r2SCAN gives the Ga 2p XPS peak of tetragonal Mg2Rh5GaB2 in No. 127 (reference: gallium, in space group 64) a core-electron binding energy (CEBE) measured from the Fermi level of 1116.02 eV, a core-electron binding energy shift (ΔCEBE) of -0.38 eV, a core-level shift excluding final-state screening of -0.54 eV and a screening contribution to the core-level shift of 0.17 eV. r2SCAN predicts that the N 1s XPS peak of tetragonal ordered Zr0.5Ti0.5N in No. 123 (reference: TiN, in space group 225) has a core-electron binding energy (CEBE) measured from the Fermi level of 397.13 eV, a core-electron binding energy shift (ΔCEBE) of -0.04 eV, a core-level shift excluding final-state screening of -0.03 eV and a screening contribution to the core-level shift of -0.01 eV.